Computed values

| Formula | Symmetry | Case | Theory | Remark | Result |
|---|---|---|---|---|---|
| rhombohedral Sc₄RhAu₂Ag (101̄0) | #166 | 6.8 Å film | r²SCAN+SOC | - | electronic DOS in a window of about ±0.2 eV centered on the Fermi energy 0.777 states/eV per atom |
| Co3Ni | Pm-3m | (111) surface, 6.0 Å film | r2SCAN | doubtful | electronic DOS in a window of about ±0.2 eV centered on the Fermi energy 0.897 states/eV per atom; spin polarization near E_F -84.15 % |
| monoclinic PtCuZn₃ (001) | #15 | 8.7 Å film | r²SCAN+SOC | doubtful | electronic DOS in a window of about ±0.2 eV centered on the Fermi energy 0.345 states/eV per atom |
| rhombohedral Sc₄IrCoNi₂ (112̄0) | #166 | 11.1 Å film | r2SCAN | - | electronic DOS in a window of about ±0.2 eV centered on the Fermi energy 0.586 states/eV per atom |
| tetragonal V₄Cr₅ (110) | #139 | 18.3 Å film | r2SCAN | - | electronic DOS in a window of about ±0.2 eV centered on the Fermi energy 0.826 states/eV per atom |
| YbAl2Si2 | P-3m1 | (11-20) surface, 12.4 Å film | PBEsol | doubtful | electronic DOS in a window of about ±0.2 eV centered on the Fermi energy 1.176 states/eV per atom |
| tetragonal Pt₂Ag₃ (110) | #84 | 8.9 Å film | HSE06 | - | electronic DOS in a window of about ±0.2 eV centered on the Fermi energy 0.413 states/eV per atom |
| YNi4ZnSn2 | R-3m | (11-20) surface, 4.2 Å film | r2SCAN | - | electronic DOS in a window of about ±0.2 eV centered on the Fermi energy 0.874 states/eV per atom |